DFT results

Calculations on Mg at the Cd position in CdO (Fm-3m, No. 225) (growth conditions most conducive to defect formation) with r2SCAN with HSE06 band edges yield a defect formation energy at mid-gap of 0.53 eV. With DFT-r2SCAN, we obtain for Co2NbTi (P4/mmm, No. 123) a Curie temperature TC of 424 K, a magnetic ordering temperature in the mean-field approximation of 527 K, a paramagnetic Curie temperature θp of 527 K, a bandwidth of the spin-wave dispersion of 327 meV, a quadratic spin-wave dispersion coefficient of 413 meV Å² and an exchange constant A of 8.7 pJ/m. Calculations on Pd4YLa2Ge3 (P-4m2, No. 115) with DFT-r2SCAN yield a bulk modulus divided by modulus of rigidity of 5.04. With r2SCAN with HSE06 band edges, we obtain for Pm at the Zn position in alpha-V2Zn2O7 (C2/c, No. 15) (remark: further charges may be stable) a classical barrier for nonradiative hole capture in charge state 0 of 1.53 eV. With r2SCAN+rVV10 shifted to the HSE06 gap, we obtain for Al2Te5 (C2/m, No. 12) an α_direct at λ = 589 nm of 8.6 per μm. Calculations on Er5Ga3 on α-Ga2O3(0001) with DFT-r2SCAN yield a specific interface energy γi of -3.89 J m⁻². With r2SCAN+rVV10, we obtain for C16H10S2 (P-1, No. 2) an average Bader charge of H of 0.08 e. Calculations on C14H19NO5 (P-1, No. 2) with r2SCAN+rVV10 yield an average Bader charge of H of 0.06 e. Calculations on F on the O site in TeOF2 (P21, No. 4) (Wyck. 2a, frac. coords. 0.2 0.54 0.94, most defect-favoring growth limit) with r2SCAN+rVV10 with HSE06 band edges (remark: further charges may be stable) yield a defect formation energy at mid-gap of 0.52 eV. Calculations on CrMn3P6Te2O24 (P1, No. 1) with r2SCAN+U yield a density-of-states mass of conduction electrons of 17 m_0, a 300 K effective density of conduction-band states NC of 1.8e+21 per cm³, a CB1–CB2 separation within the CBM spin channel of 1.40 eV, a mh* of 42 m_0, a hole density-of-states effective mass of 11 m_0 and an effective density of states for holes at T = 300 K of 9.4e+20 per cm³. Calculations on the 197Au Mössbauer spectrum of Sn2AuLa8 (C2/m, No. 12) with DFT-r2SCAN yield an electric quadrupole splitting at the gold nucleus of -0.66 mm/s, a gold electric field gradient (Vzz) of -6.18 ×10²¹ V/m² and a η of the EFG at Au of 0.04. With DFT-r2SCAN, we obtain for the 197Au Mössbauer spectrum of Au3YF12 (R-3c, No. 167) an electric quadrupole splitting at the gold nucleus of -2.20 mm/s, a gold electric field gradient (Vzz) of -20.7 ×10²¹ V/m² and a η of the EFG at Au of 0.14. With DFT-r2SCAN, we obtain for PtTiSr (P4/nmm, No. 129) a platinum electric field gradient (Vzz) of -18.7 ×10²¹ V/m² and a η of the EFG at Pt of 0.00. With DFT-r2SCAN, we obtain for BaIr4In2Sn4 (I-42m) an iridium electric field gradient (Vzz) of -10.7 ×10²¹ V/m² and a η of the EFG at Ir of 0.38. With DFT-r2SCAN, we obtain for SrIrPdSi2 (I-4m2) an iridium electric field gradient (Vzz) of -11.7 ×10²¹ V/m² and a η of the EFG at Ir of 0.00. With DFT-r2SCAN, we obtain for TlPt5Si (P4/mmm, No. 123) a b* of 1.